Calculated properties

With HSE, we obtain for the (010) surface of HfCo6Ga5 (space group Cmmm) (6.1 Å film) (remark: doubtful: it includes the strain energy of another functional's geometry) an E_surf of 0.9 J/m². With HSE, we obtain for a (100) slab of Ba1 La1 N1 O1 (space group Pca21, orthorhombic) (7.4-Å-thick slab) an electron affinity (EA) of 1.1 eV. With HISS, we obtain for Bi1 Mg5 Rh6 (space group Cmmm, orthorhombic) a computed energy gap of 0.0 eV. Calculations on the (101) surface of ZnIn8 (space group I4/mmm) (8.2 Å film) with mBEEF (remark: doubtful) yield a density of states N(E) averaged over approximately EF ± 0.2 eV of 0.397 states/eV per atom. With GGA-PBEsol, we obtain for a (11-20) slab of Br6 Cd1 Sb1 Tl1 (space group P312, trigonal) (7.1-Å-thick slab) an E_surf of 0.1 J/m². With HSE, we obtain for InGaAl4As6 (space group P3m1) a computed largest energy gap near the Fermi level of 1.381 eV and a computed E_LUMO − E_HOMO of 1.381 eV. Calculations on a gallium-on-zinc substitution in In3 La2 Zn2 (space group P21/m, monoclinic) (site fraction 1/8) with vdW-DF2 yield a density of states N(E) averaged over approximately EF ± 0.4 eV of 0.493 states/eV per atom. Calculations on Cs2TaBr6 (space group P-3m1) with WC (remark: without LO-TO splitting) yield a highest Γ-point phonon frequency of 211 cm⁻¹. With optB88-vdW, we obtain for a (110) slab of Ga1 In2 Mg1 (space group I-4m2, tetragonal) (8.8-Å-thick slab) (remark: doubtful: it includes the strain energy of another functional's geometry) an E_surf of 0.5 J/m². Calculations on a tellurium-on-selenium substitution in rock salt scandium monoselenide (site fraction 1/16) with optB88-vdW (remark: doubtful: it includes the strain energy of another functional's geometry) yield a substitutional energy of 1.3 eV. With r²SCAN, we obtain for Ba1 Mg1 O8 Se2 (space group R-3, rhombohedral) (remark: doubtful) a harmonic mean of the directional hole effective masses of 2.797 m0. Calculations on Ge1 In1 Rh8 Sc4 Zn2 (space group C2/m, monoclinic) with SG4 (remark: doubtful: it includes the strain energy of another functional's geometry) yield an enthalpy of mixing ΔH_mix from the R-3m end members Sc2Rh4ZnIn and Sc2Rh4ZnGe of -3.120 meV per atom.